Calculated properties

Formula & Symmetry & Method & EFG V$_{zz}$ (Fe) [×10²¹ V/m²] & η$_Q$(Fe) & EFG V$_{zz}$ (Cu) [×10²¹ V/m²] & η$_Q$(Cu) & Magnitude of e²qQ/h at the Cu site [MHz] & Highest-frequency Cu NQR line [MHz] \\
\hline
intermetallic Sr$_2$FeCuSn$_4$ & Amm2, orthorhombic & DFT (r2SCAN) & 3.77 & 0.66 & -1.33 & 0.95 & 7.05 & 4.02 \\